- wurtzite-structure ZnO with 8.33% of its cation sites occupied by Ca, (0001) film at -2% biaxial strain, one quasi-random Zn44Ca4O48 cell, single domain: GGA-PBEsol (remark: not checked against measurements) C$_{11}$ 192 GPa, C$_{12}$ 125 GPa, C$_{13}$ 115 GPa, C$_{33}$ 225 GPa, C$_{44}$ 30 GPa
- bare Mo(110), reaction Mo(CO)6 → Mo(CO)5* + CO* at a full inhibitor layer of methanethiol (bound by MeSH → CH3S* + ½ H2; 7.8 per nm²), 1.54 nm² cell: optB88-vdW//r2SCAN+rVV10 (remark: not checked against measurements) energy change of reaction from isolated reactants to adsorbed products 0.34 eV
- gaseous Si(OMe)3(OEt), name: ethoxytrimethoxysilane: ωB97M-V without VV10//ωB97X-D3(BJ) electric dipole moment 0.24 D
- gaseous MoCl3(PMe3)2, name: trichlorobis(trimethylphosphine)molybdenum: ωB97X-D3(BJ) lowest Hirshfeld spin population on one trimethylphosphine ligand 0.09, highest Hirshfeld spin population on one trimethylphosphine ligand 0.12
- TaCl$_5$ on unpassivated, bare Ru(0001), coverage 0.99 per nm², intact: r2SCAN+rVV10 E$_{def}$,surf 0.33 eV, adsorbate strain energy (distortion/interaction analysis) 2.61 eV, interaction energy between the distorted adsorbate and distorted surface -7.01 eV, nonlocal vdW term of the adsorption energy -0.97 eV, ΔZPE of adsorption 0.01 eV, top harmonic vibrational wavenumber of the adsorbate 337 cm^-1
- neon–gallium neutral-atom pair in isolation, lowest electronic state found, head-on collision, by centre-of-mass energy: scalar-relativistic LDA (remark: not checked against measurements) distance of closest approach at 1000 eV 0.4231 Å, distance of closest approach at 3000 eV 0.2778 Å
- pseudomorphic Fe film on Au(111): RPBE (remark: the same calculation in r2SCAN+rVV10 missed its lab check on wetting) film growth energy per atom for ML 1 with unstrained bulk metal as the reference (negative sign = wetting) 1.10 eV, layer-resolved formation energy per atom, ML 2, relative to unstrained bulk metal -0.02 eV, layer-resolved formation energy per atom, ML 3, relative to unstrained bulk metal 0.44 eV, surface energy change Δγ at 1 ML, with the film metal referenced to its bulk 2.30 J/m^2, adsorption energy per atom of the first monolayer, free-atom reference (positive = exothermic) 3.17 eV, energy per atom for the first ML to go subsurface, under the outermost substrate layer -0.72 eV
- silicon (100) surface, initially bare with p(2×2) buckled dimers, with 3.4 × 10¹⁴ F atoms/cm² adsorbed, reaction 1/2 F2(g) → F(surface), 1.18 nm² cell: r2SCAN+rVV10 (remark: this method missed its lab check on metals) mean reaction energy between zero coverage and this coverage -4.87 eV, mean ΔE$_{rxn}$ from 1.7 nm⁻² up to this coverage -4.88 eV
- Pt$_5$SiSb [No. 123], r2SCAN structure: GGA-PBEsol average Fermi velocity 4.11 ×10⁵ m/s
- amorphous HfO$_2$ with 6.7 OH/nm², reaction O-H* + Hf(NMe2)4 → O-Hf(NMe2)3* + HNMe2 (Hf(NMe2)4 = tetrakis(dimethylamido)hafnium) at a full inhibitor layer of methanethiol (bound by MeSH + OH* → CH3S* + H2O; 3.3 per nm²), less one molecule per cell,, 1.19 nm² cell, gas at 10 Pa: transition-state theory on HSE06-D3(BJ)//r2SCAN+rVV10 (remark: not checked against measurements; one patch of a glass that a learned potential made; with estimated vibrations) base-10 logarithm of the per-site net rate in s⁻¹ at 150 °C, assuming no competing reactions 4.1, base-10 logarithm of the per-site net rate in s⁻¹ at 250 °C, assuming no competing reactions 4.1, base-10 logarithm of the per-site net rate in s⁻¹ at 350 °C, assuming no competing reactions 4.0
- TiO$_2$:Lu,H (rutile, 1 Lu_Ti + 1 H_i in 8 f.u.), lowest arrangement found, stress-free, space group P1: HSE06 on r2SCAN+rVV10 geometries (remark: not checked against measurements; 4f levels left out) theoretical energy gap 3.74 eV
- formation of solid RhAl from RhCl(PF3)2(g) and 2 Al(CH3)3(g) with release of Al(CH3)2Cl(g), 2 PF3(g) and 4 CH3(g): ωB97M-V with measured sublimation enthalpies and rev-vdW-DF2's formation energy of the solid (remark: this method missed its lab check) reaction enthalpy ΔH at T = 298 K 3.06 eV
- magnesia [No. 225], Ni substitutional on Mg, neutral, 2 unpaired electrons: r²SCAN off-centre shift of nickel relative to the lattice site 0.00 Å
- reaction of [Sb(OH)$_3$] with C$_5$H$_8$O$_2$ in water to give [Sb(C$_5$H$_7$O$_2$)(OH)$_2$] and H$_2$O, ligand, in any protonation state: acetylacetonate: r2SCAN-D4/SMD//B3LYP-D4 with 12 explicit outer waters (remark: not checked against measurements, and ωB97M-V/SMD's mean absolute error on binding constants is 1.8 log units) log K$_{eq}$ at 25 °C -0.2
- amorphous oxide with a metal composition of In:Ga:Zn = 4:1:1, Ga atom (bonded to 4 O; to 5 O without the defect; 2.79 Å from the defect) at an O vacancy (charge +2; the missing O was bonded to 2 In and 2 Ga; nearest metals Ga at 2.2 Å, In at 2.3 Å, In at 2.5 Å, Ga at 2.8 Å and Zn at 3.3 Å): r²SCAN (remark: such values missed their lab check; a learned potential made the glass; includes a lasting rearrangement of the glass) gallium-71 quadrupolar coupling C_Q 23.1 MHz, η$_Q$ 0.81
- AlB2-type niobium diboride: r2SCAN + Boltzmann transport (remark: this method missed its lab check) ρ$_a$(295 K), phonon-limited 9.79 micro-ohm cm, ρ$_{ph}$ along the c axis at 295 K 9.71 micro-ohm cm, ρ$_{ph}$,avg at 295 K (average over directions) 9.77 micro-ohm cm
- cubic Laves phase LaRh$_2$, r2SCAN structure: r2SCAN + Boltzmann transport with a constant mean free path (remark: not checked against measurements) orbital MR (B ⊥ I, Bλ = 100 T nm, three-axis average) 1.8 %, orbital MR (B ⊥ I, Bλ = 1000 T nm, three-axis average) 52 %, longitudinal orbital MR (three-axis average, field × mean free path = 100 T nm) 0.57 %, longitudinal orbital MR (three-axis average, field × mean free path = 1000 T nm) 9.4 %
- HfO$_2$ (polar orthorhombic, Pca2_1) with Y on 6.25% of cation sites and O-site vacancies of which 1.56% of O sites are compensating and 3.12% uncompensated, stress-free, one quasi-random Hf30Y2O61 cell, uniform polarization reversal with oxygen crossing the cation planes, through Pbcm: HSE06 on r2SCAN+rVV10 geometries (remark: an electronic state is unsure) theoretical energy gap (at the transition state) 1.34 eV
- α-aluminum oxide [No. 167], interstitial Ni atom, in its lowest form at each charge: r²SCAN (remark: not checked against measurements) lowest eigenvalue of the elastic dipole tensor in charge state 0 (positive for lattice expansion) 16.9 eV, middle principal value of the elastic dipole tensor P$_{ij}$ at q = 0 (positive = expands the crystal) 18.3 eV, largest eigenvalue of the defect force-dipole tensor at charge 0 (positive when the defect expands the lattice) 24.6 eV
- Ga-Zn-O in the amorphous phase (Ga:Zn at. ratio 1:1), O atom (bonded to 1 Ga and 2 Zn; 1.91 Å from the defect) at interstitial H (charge -1; as a hydroxyl; nearest metals Ga at 2.5 Å, Ga at 2.5 Å, Zn at 2.5 Å, Zn at 2.6 Å and Zn at 2.8 Å): LAK on r2SCAN geometries (remark: such values missed their lab check; a learned potential made the glass; metals trap two of the electrons, and in HSE06 such forms are almost never as stable as charge +1) C_Q (e²qQ/h) of ¹⁷O 4.00 MHz
- Cu(100) with 1.0 Cl per nm² on its terrace, etch step *CuCl + *Cl → CuCl2(g) (the Cu is an adatom, and takes Cl from the terrace), 1.01 nm² cell: r2SCAN+rVV10 (remark: not checked against measurements; a higher saddle may lie on the way; the open-shell product is less sure) overall barrier including desorption (largest rise from any state to a later one) 3.84 eV
- splitting of cyclo[CH$_2$CHCHCHCH$_2$CHCHCH] into cyclo[CH$_2$CHCHCHCHCHCHCH] and atomic hydrogen on silicon-terminated PtSi(011) (all species adsorbed, axes b < a < c): rev-vdW-DF2 d$_{TS}$(C-H), breaking bond 1.49 Å, absolute value of the transition-state imaginary frequency, frozen slab 1063 cm^-1, net atomic Bader charges summed over the adsorbate in the transition state -1.19 e, zero-point energy contribution to the forward activation barrier -0.17 eV
- the gas-phase ion-pair formation e⁻ + SiF3(OiPr) → SiF2(OiPr)⁺ + F⁻ + e⁻: PBE0-D3(BJ)//ωB97X-D3(BJ) (remark: not checked against measurements) E$_{th}$ (thermochemical, 0 K) 11.21 eV
- the reaction CH3C(CH2)NH2* → CH3C(CH)NH2* + H* on Al/Ni-terminated NiAl(110): optB88-vdW//rev-vdW-DF2 (remark: the same calculation in rev-vdW-DF2 missed its lab check) barrier height from the adsorbed reactant to the transition state 0.88 eV, E$_a$,app (from the gas-phase reactant) -0.09 eV
- an adatom of F on the S face on free-standing monolayer MoSSe (Janus 2H): rev-vdW-DF2 most stable charge state for E$_F$ at midgap 0.00 e
- the gas-phase addition MoOCl4 + BH3 → MoH(BH2O)Cl4: ωB97M-V//ωB97X-D3(BJ) (remark: not checked against measurements; one step's saddle wasn't found in DFT) ΔH$_{TS}$ (298 K, singlet, step 1 of 2, vs. separated reactants) 11.7 kJ/mol
- HfO$_2$:(Sc,Nb) in the polar Pca2₁ phase, on 3.12% and 3.12% of cation sites respectively, stress-free, one quasi-random Hf30ScNbO64 cell, single domain, axis 1 the long one and 3 along the polarization as counted from fluorite: r²SCAN (remark: not checked against measurements) C$_{44}$ 95 GPa, C$_{55}$ 92 GPa, C$_{66}$ 135 GPa
- polar orthorhombic (Pca21) ZrO$_2$ with Zn on 3.12% of the cation sites and compensating vacancies on 1.56% of the O sites, stress-free, one quasi-random Zr31ZnO63 cell, single domain, axis 1 the long one and 3 along the polarization as counted from fluorite: GGA-PBEsol (remark: not checked against measurements) piezoelectric coefficient d$_{33}$ -2.0 pm/V, piezoelectric coefficient d$_{31}$ -2.5 pm/V, piezoelectric coefficient d$_{32}$ -3.5 pm/V, piezoelectric coefficient d$_{15}$ -2.9 pm/V, piezoelectric coefficient d$_{24}$ 9.8 pm/V, thin-film piezoelectric coefficient d33,f along c, substrate-clamped -3.97 pm/V
- gas-phase reaction AlH2Cl → AlH2 + Cl: a collision-limit estimate on ωB97M(2)//PBE0-D3(BJ) (remark: not checked against measurements) upper bound on log10(k∞/s⁻¹) at 200 °C -38.9, upper bound on log10(k∞/s⁻¹) at 300 °C -29.3, upper bound on log10(k∞/s⁻¹) at 400 °C -22.5
- amorphous WO3 with 4.1 OH per nm² (a model of tungsten's native oxide), reaction Hf(NMe2)4 → HfC8H24N4(H2)* (in which the surface's O-H bond parts, with what it took from the surface in brackets; Hf(NMe2)4 = tetrakis(dimethylamido)hafnium), 1.46 nm² cell, gas at 10 Pa: transition-state theory on HSE06-D3(BJ)//r2SCAN+rVV10 (remark: r2SCAN+rVV10 missed its lab check on sticking probabilities; no saddle was found; one patch of a glass that a learned potential made) log10 of the site-normalized forward reaction rate in s⁻¹ at 250 °C, treating the reaction as irreversible 4.1
- amorphous-phase InGaZnO$_4$, Zn atom (bonded to 4 O; 2.95 Å from the defect) at an O vacancy (charge +2; the missing O was bonded to 1 In, 1 Ga and 1 Zn; nearest metals In at 2.1 Å, Zn at 2.2 Å, Ga at 2.4 Å, Zn at 2.9 Å and Zn at 3.0 Å): r²SCAN (remark: such values missed their lab check; a learned potential made the glass) ⁶⁷Zn NMR quadrupolar coupling parameter C_Q 22.8 MHz, η$_Q$ 0.76
- amorphous MoO$_3$ with 4.1 × 10¹⁴ OH/cm² (model of Mo native oxide), reaction OH* + BuSH → SBu* + H2O (BuSH = butanethiol), 1.46 nm² cell: r2SCAN+rVV10 (remark: one patch of a glass that a learned potential made) d$_{TS}$(H–O) of the bond formed in the reaction 1.14 Å, d$_{TS}$(Mo–S) of the bond formed in the reaction 2.53 Å, S–H separation at the saddle point for the bond that breaks 1.72 Å, lower limit of the transition-state imaginary frequency 223 cm^-1